VSi₂ in P6₂22, C40 crystal, shear plane (0001), shear direction [011̄0], cell otherwise free to relax | r²SCAN | strain normal to the shear plane at 21% shear strain 2.0 % | strain normal to the shear plane at 22.8% shear strain 2.2 % | strain normal to the shear plane at 24.5% shear strain 1.8 %
SiO₂/GaN structure with polar interfaces, Ga atom (bonded to 2 N at 1.89 to 1.95 Å and 2 O at 1.96 to 2.00 Å; 2.0 Å from the defect's centre; 0.8 Å into the GaN from the interface at the Ga face (0001) of GaN) at an N vacancy (charge +1; 1.3 Å into the GaN from the interface at the Ga face (0001) of GaN) in a stack | PBEsol ΔSCF on HSE06 geometries (remark: atoms' shifts narrowly missed their lab check; one small model of the interface; atoms move off their sites) | Ga 2p binding energy shift with respect to the same atom without the defect 0.73 eV | Ga 2p ΔBE, initial-state part (with defect minus without, same atom) 0.64 eV | final-state component of the Ga 2p CLS vs. the same atom in the defect-free cell 0.09 eV
reaction RuCp2* → Ru(Cp)* + (Cp)* on Ru(10-15) precovered with 1.8 (Cp) per nm², slab area 1.69 × 10⁻¹⁴ cm² per cell | rev-vdW-DF2 (remark: this method missed its lab check on clean surfaces' barriers; it binds differently on the clean surface) | TS energy shift, covered minus clean surface, gas-referenced 0.92 eV
zircon-type ZrSiO₄, La_Zr-F_O complex, charge -1, spin 1/2, about Cs symmetry, nucleus: O with 1 Si at 1.61 Å and 2 Zr at 2.18 to 2.21 Å, 2.21 Å from the atom with the most spin, mean of 2 alike | DD-PBE0 on HSE06 geometries (remark: this charge is never the stable one) | Fermi contact hyperfine coupling a_iso of ¹⁷O 5.76 MHz | anisotropic ¹⁷O hyperfine coupling constant b (A∥ = a + 2b) -2.07 MHz | CQ(¹⁷O) -2.74 MHz | N↑ − N↓ in the atom's Voronoi cell 0.043 electrons
AlN, Hf_Al-Hf_Al complex, charge -2, atom: Hf with 5 N at 2.04 to 2.86 Å, part of the defect | PBEsol ΔSCF on r2SCAN geometries (remark: such values missed their lab check, which had only other elements; the frozen core may make Hf's shifts 10 to 20% too large) | Hf 4f core-level binding energy shift relative to substitutional Hf on the Al site in charge state +1 -3.66 eV
activated complex in the gas-phase protolytic reaction between Ta(CH₃)₃Cl₂ and CH₃SH that yields Ta(CH₃S)(CH₃)₃Cl and HCl, singlet pathway | ωB97X-D3(BJ) | imaginary frequency magnitude 84 cm⁻¹ | Hirshfeld fragment charge (first reactant) 0.02 e
amorphous indium gallium oxide with an atomic In:Ga ratio of 3:1, O atom (bonded to 3 In; 3.10 Å from the defect) at an O vacancy holding two H (charge 0; as two H on metals; the missing O was bonded to 3 In and 1 Ga; nearest metals In at 2.1 Å, Ga at 2.2 Å, In at 2.3 Å, In at 2.4 Å and In at 3.3 Å) | r²SCAN (remark: not checked against measurements; a learned potential made the glass; with the core hole its sign may differ) | O 1s binding energy shift in the initial-state approximation, relative to the O mean in the pristine film -0.62 eV | initial-state ΔBE(O 1s) vs. the same atom without the defect 0.12 eV
quartz-type GeO₂, F_O-Al_Ge complex, charge -1, spin 1/2, about C1 symmetry, nucleus: F with 1 Al at 1.73 Å, part of the defect, 2.29 Å from the atom with the most spin | HSE06 (remark: this charge is never the stable one; in a test radical the isotropic part was over 25% off the all-electron value) | smallest-magnitude principal value of the ¹⁹F hyperfine tensor 631 MHz | ¹⁹F principal hyperfine coupling constant (intermediate in magnitude) 632 MHz | ¹⁹F principal hyperfine coupling constant (largest in magnitude) 1160 MHz | core-polarisation correction to a_iso(¹⁹F) -110 MHz